Computed values

α-cristobalite SiO2(101) surface with 4.9 single silanol groups per nm², band of the rock of CH3 bonded to Si (mixed with the antisymmetric Si-C stretch of CH3 bonded to Si; the 2nd highest in wavenumber of 3 such; 2 modes per cell) at the reacting site before the step O-SiMe3* + Si2Cl6 → O-Si(SiCl3)Cl2* + SiMe3Cl (earlier: SiMe3(NMe2) binds at O-H and loses NMe2 as HNMe2; SiCl3 = trichlorosilyl), lateral cell size 1.6 nm² by DFT-PBEsol (remark: such values missed their lab check in r2SCAN+rVV10) => harmonic vibrational frequency (intensity-weighted average) 740 cm-1